DFT results

| crystal | space group | system | functional | remark | result |
|---|---|---|---|---|---|
| CH₂Cl + F⁺ dissociation channel of isolated CH₂FCl⁺ | - | - | ωB97M-V//ωB97X-D3(BJ) | not checked against measurements | dissociation energy at 0 K 10.64 eV |
| ZrSi2 | Cmcm | off-center W on Si's site, the 4c Si site whose nearest neighbor is Si at 2.39 Å | PBEsol + defect scattering theory | not checked against measurements | residual resistivity in the dilute limit (averaged over directions) 37.0 μΩ cm per at.% |